Calculated properties

With r2SCAN + T-matrix and Boltzmann transport, we obtain for a Sr atom occupying a Si lattice site in 3C-carborundum (charge +2, 2 unpaired electrons, no free-carrier scattering) (remark: this method missed its lab check on dopants that give free carriers; the defect's scattering is probably a little low; leaves out scattering by the defect's spin or reorientation; may not be converged in the phonon mesh) a defect concentration for a 10% reduction in lattice thermal conductivity at 300 K of 2.5e+18 cm⁻³ and a defect concentration for a 50% reduction in lattice thermal conductivity at 300 K of 4.4e+19 cm⁻³.